rhombohedral Br3 Rb1 Sr1 (space group #148) | r2SCAN+rVV10 | average Rb Bader charge: 0.85 e | average Sr Bader charge: 1.59 e | average Br Bader charge: -0.82 e
orthorhombic Al2 Er1 Ni1 (space group #63) | r²SCAN | average Er Bader charge: 1.48 e | average Ni Bader charge: -3.14 e | average Al Bader charge: 0.83 e
monoclinic Br6 Mn2 Rb1 Tl1 (space group #15) | r2SCAN+U+rVV10 | average Rb Bader charge: 0.86 e | average Tl Bader charge: 0.67 e | average Mn Bader charge: 1.31 e | average Br Bader charge: -0.69 e
tetragonal Fe1 Mo2 Ni1 (space group #123) | r²SCAN | average Mo Bader charge: 0.32 e | average Fe Bader charge: -0.06 e | average Ni Bader charge: -0.57 e
tetragonal Ti1 Zn3 Zr4 (space group #123) | r²SCAN | average Zr Bader charge: 0.80 e | average Ti Bader charge: 0.17 e | average Zn Bader charge: -1.12 e
triclinic F8 Rb1 Sn2 V1 (space group #2) | r2SCAN+U+rVV10 | average Rb Bader charge: 0.91 e | average Sn Bader charge: 1.61 e | average V Bader charge: 2.11 e | average F Bader charge: -0.78 e
monoclinic Ba1 O4 Rb2 Th1 (space group #10) | r²SCAN | average Rb Bader charge: 0.81 e | average Ba Bader charge: 1.50 e | average Th Bader charge: 2.62 e | average O Bader charge: -1.43 e
triclinic C4H16N10O6Se (space group #2) | r2SCAN+rVV10 | average C Bader charge: 1.73 e | average H Bader charge: 0.55 e | average O Bader charge: -1.18 e | average N Bader charge: -1.16 e | average Se Bader charge: 2.96 e
tetragonal Cu4 Sc1 Y5 (space group #123) | r²SCAN | average Y Bader charge: 1.33 e | average Sc Bader charge: -0.27 e | average Cu Bader charge: -1.59 e
monoclinic Ag1 Br6 Cd2 K1 (space group #15) | r2SCAN+rVV10 | average K Bader charge: 0.84 e | average Ag Bader charge: 0.50 e | average Cd Bader charge: 1.04 e | average Br Bader charge: -0.57 e
orthorhombic In4 Nd1 Ni1 (space group #63) | r²SCAN | average Nd Bader charge: 1.39 e | average Ni Bader charge: -0.67 e | average In Bader charge: -0.18 e
tetragonal Ag2 In1 Y2 (space group #127) | r²SCAN | average Y Bader charge: 1.66 e | average Ag Bader charge: -1.32 e | average In Bader charge: -0.68 e
tetragonal Fr1 K2 Po4 Ta1 (space group #121) | r2SCAN+rVV10 | average Fr Bader charge: 0.72 e | average K Bader charge: 0.80 e | average Ta Bader charge: 1.30 e | average Po Bader charge: -0.91 e
orthorhombic Au1 La1 Pd2 (space group #51) | r²SCAN | average La Bader charge: 1.63 e | average Pd Bader charge: -0.41 e | average Au Bader charge: -0.80 e
tetragonal Au1 In1 Rh2 (space group #123) | r²SCAN | average Rh Bader charge: -0.23 e | average Au Bader charge: -0.35 e | average In Bader charge: 0.81 e
tetragonal Ga10 Mn1 Y2 (space group #139) | r²SCAN | average Y Bader charge: 1.64 e | average Mn Bader charge: 0.16 e | average Ga Bader charge: -0.34 e
tetragonal Fe2 Pt1 Rh1 (space group #123) | r²SCAN | average Fe Bader charge: 0.74 e | average Rh Bader charge: -0.66 e | average Pt Bader charge: -0.81 e
monoclinic Ag2 Al6 F34 Sr7 (space group #12) | r²SCAN | average Ag Bader charge: 0.78 e | average Sr Bader charge: 1.76 e | average Al Bader charge: 2.64 e | average F Bader charge: -0.87 e
monoclinic Co1 Fe1 P2 Zr4 (space group #6) | r²SCAN | average Zr Bader charge: 1.45 e | average Fe Bader charge: -1.12 e | average Co Bader charge: -1.36 e | average P Bader charge: -1.67 e
monoclinic O13 P2 Te4 (space group #14) | r2SCAN+rVV10 | average P Bader charge: 3.86 e | average Te Bader charge: 2.53 e | average O Bader charge: -1.37 e
hexagonal La7 Pt3 (space group #186) | r²SCAN | average La Bader charge: 0.90 e | average Pt Bader charge: -2.10 e
Li2PuF8 (space group I4/mmm) | r2SCAN+U | average Li Bader charge: 0.94 e | average Pu Bader charge: 3.07 e | average F Bader charge: -0.62 e
rhombohedral Ca1 Mn1 Se2 (space group #166) | r²SCAN | average Ca Bader charge: 1.48 e | average Mn Bader charge: 1.22 e | average Se Bader charge: -1.35 e
hedenbergite (CaFeSi2O6) | r2SCAN+U | average Ca Bader charge: 1.64 e | average Fe Bader charge: 1.52 e | average Si Bader charge: 3.32 e | average O Bader charge: -1.63 e